First-principles data

| Crystal | Theory | Remark | Conduction-edge offset (Al₀.₆Si₀.₄O₁.₇ minus WS₂) [eV] | Valence-edge offset (barrier for holes from WS₂ into Al₀.₆Si₀.₄O₁.₇) [eV] |
|---|---|---|---|---|
| 1L-WS₂/amorphous Al₀.₆Si₀.₄O₁.₇ interface | r2SCAN with hybrid band edges | a learned potential made the glass; this method failed its lab check | 2.012 | 4.038 |